- an extra Mo atom in hydrogenated amorphous silicon carbonitride (SiCN:H) with 21% H, charge +1, mean over cells: PBEsol on r2SCAN geometries (remark: not checked against measurements; the glass is a bond-switching model; an electronic state is unsure; the guest binds to a flaw of the glass in some cells; charge or spin leaves the guest in some cells) barrier to diffuse 10 Å from its lowest-energy site 4.82 eV